Simulation summary

r²SCAN run on monoclinic Sc3Co2Si4 (100) surface (space group #12), terminated by Sc over Si finished: work function Φ = 3.2 eV
r²SCAN with HSE06 band edges run on orthorhombic HgBeS2 (space group #33), point defect Li_Be (remark: further charges may be stable) finished: transition level (+/-) above E_v = 0.46 eV, transition level (+/-) below E_c = 2.12 eV
r²SCAN run on SnB2S4 (space group P21/c), (010) surface, ending in S over B finished: surface energy per unit area = 0.1 J m⁻²
r²SCAN run on tetragonal CuO (101) surface (space group #131), terminated by O over 2 Cu, from the bulk band edges finished: ionisation energy = 5.5 eV; vs lab value: CuO (monoclinic, C2/c): ionisation energy = 5.42 eV
HSE06 run on orthorhombic Gd2Ti2O7 (100) surface (space group #36), terminated by Gd2Ti2O7 over Gd2Ti2O7, from the bulk band edges finished: EA = 1.6 eV
HSE06 run on rhombohedral CaMoF6 (01-12) surface (space group #148), terminated by F over 2 F, from the bulk band edges finished: ionisation energy = 7.4 eV
HSE06 run on rhombohedral BiSb3Te6 (space group #160), point defect V_Sb, site at 0 0 0.6, multiplicity 3, Wyckoff letter a finished: acceptor level (0/-) above E_v = 0.00 eV, acceptor level (0/-) below E_c = 0.54 eV, double acceptor level (-/2-) above E_v = 0.00 eV, double acceptor level (-/2-) below E_c = 0.54 eV, triple acceptor level (2-/3-) above E_v = 0.00 eV, triple acceptor level (2-/3-) below E_c = 0.54 eV
r²SCAN+rVV10 run on Cd4Te3Se (space group R3m), (11-20) surface, ending in Cd4Te3Se over Cd4Te3Se, from the bulk band edges finished: ionisation energy = 5.5 eV